Pd₆GeSi₂ (P6̄2m, no. 189) by rVV10 => formation energy -0.53 eV per atom
Sr-Zr-Pt compound SrZr₂Pt₂ (I4/mmm, no. 139) by MS1 (remark: doubtful: it includes the strain energy of another functional's geometry) => formation energy -0.86 eV per atom